DFT results

With HSE06@PBE, we obtain for an ultrathin sheet of ordered W₀.₅Mo₀.₅Te₂ (space group Pmma) (2 layers) a theoretical band gap of 1.38 eV. Calculations on Li₂TaNbO₆ (space group R3) with rSCAN yield a theoretical band gap of 3.92 eV. Calculations on HfTi₂MoN₂ (space group C2) with DFT (PBEsol) yield a theoretical band gap of 0.00 eV. Calculations on Ge₃C (space group P-4m2) with DFT (PBE) yield a theoretical band gap of 0.00 eV. Calculations on the (0001) facet of α-quartz beryllium difluoride (8.7 Å film) with DFT (PBEsol) yield a theoretical band gap of 6.99 eV. With DFT (PBE), we obtain for the (11-20) facet of PtSeTe (space group P3m1) (3.9 Å film) (remark: doubtful: the gap is so narrow that the bands may be crossed or inverted) a theoretical band gap of 0.07 eV. With HSE06 hybrid DFT, we obtain for an ultrathin sheet of ordered PtSe₀.₂₅S₁.₇₅ (space group P3m1) (2 layers) a theoretical band gap of 1.65 eV. With DFT (PBE), we obtain for ordered Hg₀.₅Zn₀.₅O (space group Cmmm) a theoretical band gap of 0.00 eV.